Calculated properties

[r²SCAN] silver chromium tantalum sulfide Ag2Cr3TaS8 (space group Pm): maximum sphere-projected spin moment = 2.65 μB
[r2SCAN+U] MnFeSi2O6 (space group C2/c): maximum sphere-projected spin moment = 4.23 μB
[r2SCAN+U] Fe(BF4)F (space group C2/c): maximum sphere-projected spin moment = 3.38 μB, average spin splitting in the highest 1 eV of occupied states = 0.024 eV, splitting between spin-up and spin-down bands averaged over the bottom 1 eV of empty states = 0.021 eV, stabilization energy of the best altermagnetic state over the best competing magnetic state = -0.2 meV per magnetic atom
[r2SCAN+U] Na3V(CO3)(PO4) (space group P2_1/m): maximum sphere-projected spin moment = 2.26 μB
[r²SCAN] PtV4S8 (space group P63/mmc): maximum sphere-projected spin moment = 0.70 μB
[r2SCAN+U] MgFe3(PO4)3 (space group P1): maximum sphere-projected spin moment = 3.81 μB
[r2SCAN+U] cesium gadolinium nickel oxide CsGdNiO3 (space group Cmcm): maximum sphere-projected spin moment = 6.85 μB, stabilization energy of the best altermagnetic state over the best competing magnetic state = -11 meV per magnetic atom
[r²SCAN] vanadium rhodium silicide V2Rh5Si (space group Pbam): maximum sphere-projected spin moment = 1.10 μB, stabilization energy of the best altermagnetic state over the best competing magnetic state = -68 meV per magnetic atom
[r2SCAN+U] cesium nickel palladium fluoride Cs2NiPd3F12 (space group C2/m): maximum sphere-projected spin moment = 1.72 μB
[r²SCAN] intermetallic MoCo2Ir (space group Cmcm): maximum sphere-projected spin moment = 1.36 μB, stabilization energy of the best altermagnetic state over the best competing magnetic state = -115 meV per magnetic atom
[r²SCAN] scandium iron silicide Sc2Fe3Si (space group R-3m): maximum sphere-projected spin moment = 2.35 μB
[r²SCAN] intermetallic YMgCo (space group Cmcm): maximum sphere-projected spin moment = 1.51 μB
[r2SCAN+U] ZnFeF5·2H2O (space group Imma): maximum sphere-projected spin moment = 4.09 μB, average spin splitting in the highest 1 eV of occupied states = 0.037 eV, splitting between spin-up and spin-down bands averaged over the bottom 1 eV of empty states = 0.003 eV, stabilization energy of the best altermagnetic state over the best competing magnetic state = 0.6 meV per magnetic atom [measured: ZnFeF5(H2O)2 (phase not stated): ordered moment = 3.78 μB (for Fe, 1.5 K, Fe3+, neutron powder diffraction)]
[r2SCAN+rVV10] PuP2S6 (space group P4_2/m): maximum sphere-projected spin moment = 4.12 μB
[r2SCAN+U] cesium copper thorium fluoride Cs2Cu3ThF12 (space group C2): maximum sphere-projected spin moment = 0.81 μB
[r²SCAN] Ba4Ir6O19 (space group I23): maximum sphere-projected spin moment = 0.43 μB
[r2SCAN+U] gold vanadium oxide AuV2O6 (space group C2/c): maximum sphere-projected spin moment = 0.33 μB
[r²SCAN] YFe2BC (space group Cmcm): maximum sphere-projected spin moment = 1.98 μB, stabilization energy of the best altermagnetic state over the best competing magnetic state = -162 meV per magnetic atom
[r²SCAN] ZrCoNi (space group Imma): maximum sphere-projected spin moment = 1.41 μB
[r²SCAN] intermetallic Zr2Zn3Al (space group P6_3/mmc): maximum sphere-projected spin moment = 0.55 μB, stabilization energy of the best altermagnetic state over the best competing magnetic state = -63 meV per magnetic atom
[r²SCAN] Ti4Fe2Si5 (space group Ibam): maximum sphere-projected spin moment = 2.35 μB, stabilization energy of the best altermagnetic state over the best competing magnetic state = -350 meV per magnetic atom
[r²SCAN] NiFeTe3 (space group P-6c2): maximum sphere-projected spin moment = 2.93 μB, stabilization energy of the best altermagnetic state over the best competing magnetic state = -94 meV per magnetic atom
[r²SCAN] Fe6GaAl5 (space group Cmmm): maximum sphere-projected spin moment = 2.49 μB
[r2SCAN+U] strontium iron molybdenum oxide Sr5FeMo4O15 (space group P1): maximum sphere-projected spin moment = 3.92 μB
[r²SCAN] barium ruthenium iridium oxide Ba2RuIr3O12 (space group Cm): maximum sphere-projected spin moment = 1.23 μB
[r²SCAN] intermetallic Ti3Al (space group Pmmn): maximum sphere-projected spin moment = 0.38 μB
[r²SCAN] intermetallic NbCo (space group Cmcm): maximum sphere-projected spin moment = 0.99 μB
[r2SCAN+rVV10] sodium lanthanum neptunium selenide Na3La2NpSe6 (space group C2/m): maximum sphere-projected spin moment = 3.71 μB
[r²SCAN] manganese platinum antimonide MnPt12Sb3 (space group P4/mmm): maximum sphere-projected spin moment = 4.23 μB
[r²SCAN] intermetallic V12CoSn3 (space group Pmmm): maximum sphere-projected spin moment = 1.48 μB
[r²SCAN] Sr2CoIr2 (space group Immm): maximum sphere-projected spin moment = 1.95 μB
[r2SCAN+U] V2Si4O11 (space group P-1): maximum sphere-projected spin moment = 1.46 μB